Computed values

Crystal, Case, Functional, Remark, Result
Ir/Ir(211), periodic surface cell of 1.09 square nanometres, rev-vdW-DF2, not checked against measurements; at best metastable in rev-vdW-DF2; lies above a mixture of thinner and denser layers in rev-vdW-DF2, "ΔE_f per adsorbate at 17.4 nm^-2 vs. Ir(s), mean 0.31 eV"
an adlayer of atomic N on Al-terminated Al3Ti(110), 1.4 nm² cell, r2SCAN+rVV10//rev-vdW-DF2, not checked against measurements, "adlayer formation energy per adsorbate at 0.7/nm², with gas-phase N2 as the reference state -1.39 eV"
adlayer of NH2 on the Si-terminated (011) surface of MnP-type RhSi (lattice parameters b < a < c), periodic surface cell of 1.58 square nanometres, r2SCAN+rVV10//rev-vdW-DF2, "not checked against measurements; the surface itself rearranges; at best metastable in rev-vdW-DF2; may be far too high, as forms that rebuild the surface were set aside", "adlayer formation energy per adsorbate at 15.2/nm², with gaseous NH3 and H2 as reference states 0.01 eV"
an adlayer of atomic F on Ni/Si-terminated NiSi(010) (axes b < a < c), 1.16 nm² cell, r2SCAN+rVV10//rev-vdW-DF2, not checked against measurements; at best metastable in rev-vdW-DF2; lies above a mixture of thinner and denser layers in rev-vdW-DF2, "adlayer formation energy per adsorbate at 7.8/nm², with gas-phase F2 as the reference state -4.40 eV; adlayer formation energy per adsorbate at 8.7/nm², with gas-phase F2 as the reference state -4.26 eV"
Ru(10-11) bearing a Cp adlayer, periodic surface cell of 1.59 square nanometres, optB88-vdW//rev-vdW-DF2, not checked against measurements, "adlayer formation energy per adsorbate at 0.6/nm², with gaseous CH4 and H2 as reference states 3.43 eV; adlayer formation energy per adsorbate at 1.3/nm², with gaseous CH4 and H2 as reference states 3.52 eV; adlayer formation energy per adsorbate at 1.9/nm², with gaseous CH4 and H2 as reference states 3.62 eV; adlayer formation energy per adsorbate at 2.5/nm², with gaseous CH4 and H2 as reference states 3.68 eV; adlayer formation energy per adsorbate at 3.2/nm², with gaseous CH4 and H2 as reference states 3.87 eV; adlayer formation energy per adsorbate at 3.8/nm², with gaseous CH4 and H2 as reference states 4.12 eV"
CH/TaSi2(10-12) adlayer system with Si termination, periodic surface cell of 1.53 square nanometres, r2SCAN+rVV10//rev-vdW-DF2, not checked against measurements, "adlayer formation energy per adsorbate at 0.7/nm², with gaseous CH4 and H2 as reference states 0.77 eV; adlayer formation energy per adsorbate at 2.0/nm², with gaseous CH4 and H2 as reference states 0.79 eV; adlayer formation energy per adsorbate at 3.9/nm², with gaseous CH4 and H2 as reference states 0.93 eV; adlayer formation energy per adsorbate at 5.9/nm², with gaseous CH4 and H2 as reference states 1.09 eV"
OH* on Al/Co-terminated CoAl(110), periodic surface cell of 0.91 square nanometres, optB88-vdW//rev-vdW-DF2, not checked against measurements; the surface itself rearranges; lies above a mixture of thinner and denser layers in rev-vdW-DF2, "adlayer formation energy per adsorbate at 11.0/nm², with gaseous H2O and H2 as reference states -0.95 eV"
an adlayer of atomic N on Co/Si-terminated CoSi(100), 1.17 nm² cell, RPBE//rev-vdW-DF2, not checked against measurements; the surface itself rearranges; lies above a mixture of thinner and denser layers in rev-vdW-DF2, "adlayer formation energy per adsorbate at 6.8/nm², with gas-phase N2 as the reference state 0.68 eV; adlayer formation energy per adsorbate at 8.5/nm², with gas-phase N2 as the reference state 0.62 eV"
an adlayer of atomic Br on Si-terminated TiSi(210) (axes b < c < a), 0.97 nm² cell, rev-vdW-DF2, not checked against measurements, "adlayer formation energy per adsorbate at 1.0/nm², with gas-phase Br2 as the reference state -2.00 eV; adlayer formation energy per adsorbate at 2.1/nm², with gas-phase Br2 as the reference state -2.00 eV; adlayer formation energy per adsorbate at 4.1/nm², with gas-phase Br2 as the reference state -1.96 eV; adlayer formation energy per adsorbate at 6.2/nm², with gas-phase Br2 as the reference state -1.88 eV; adlayer formation energy per adsorbate at 7.2/nm², with gas-phase Br2 as the reference state -1.82 eV; adlayer formation energy per adsorbate at 8.2/nm², with gas-phase Br2 as the reference state -1.68 eV"
O(ads) layer on Si/Ti-terminated TiSi2(131) (C54 structure with a < b < c), periodic surface cell of 1.11 square nanometres, rev-vdW-DF2, not checked against measurements; the surface itself rearranges, "adlayer formation energy per adsorbate at 8.1/nm², with gas-phase O2 as the reference state -4.00 eV; adlayer formation energy per adsorbate at 10.9/nm², with gas-phase O2 as the reference state -3.92 eV"
atomic B adlayer on Co(0001), periodic surface cell of 0.85 square nanometres, rev-vdW-DF2, not checked against measurements; lies above a mixture of thinner and denser layers in rev-vdW-DF2, "adlayer formation energy per adsorbate at 4.7/nm², with gaseous BH3 and H2 as reference states -0.91 eV; adlayer formation energy per adsorbate at 7.1/nm², with gaseous BH3 and H2 as reference states -1.06 eV"
OH* on Al/Ir-terminated IrAl(110), periodic surface cell of 1.02 square nanometres, RPBE//rev-vdW-DF2, not checked against measurements; the surface itself rearranges, "adlayer formation energy per adsorbate at 11.7/nm², with gaseous H2O and H2 as reference states -0.19 eV; adlayer formation energy per adsorbate at 13.7/nm², with gaseous H2O and H2 as reference states -0.14 eV; adlayer formation energy per adsorbate at 15.6/nm², with gaseous H2O and H2 as reference states -0.06 eV"